Calculated properties

Formula & Symmetry & Theory & Electron effective mass [m_e] \\
\hline
Ge3 Mg1 O7 & C2 & vdW-DF-cx & 0.30 \\